DFT results

According to harmonic transition-state theory on rev-vdW-DF2, the decomposition of CH₃CH₂OH* to CH₃CHOH* + H* over Rh(111) in the presence of coadsorbed cyclopentadienyl (Cp) at 1.9 nm⁻² (1.57 nm² of surface per periodic cell) (remark: this method missed its lab check on clean surfaces' barriers; any barrier to entering the layer is left out) has a log10 of the reaction probability per collision from the gas (300 °C, if the layer doesn't block it) of -2.5.